Calculated properties

Ba2HgB2O6 (R-3m, #166) (at p = 4 GPa) was studied in BLYP, where its theoretical smallest direct gap equals 1.841 eV. ordered InP0.5As0.5 (P-4m2, #115) was studied in GGA-PBE, where its theoretical smallest direct gap equals 0.145 eV. Y2O3 (Ia-3, #206) (in the unit cell of In2O3) was studied in mBJ, where its theoretical smallest direct gap equals 6.188 eV. Experimentally, unstrained Y2O3 (Ia-3) has a band gap of 5.8 eV. Within GGA-PBE, ordered Sc0.5Al0.5N (P-3m1, #164) is found to have a theoretical smallest direct gap of 1.366 eV.